DFT results

According to LAK, GaAl2P3O12 [C2] (remark: doubtful: it includes the strain energy of another functional's geometry) has a mixing energy relative to GaPO4 and AlPO4 in the P3121 structure of 0.378 meV/atom.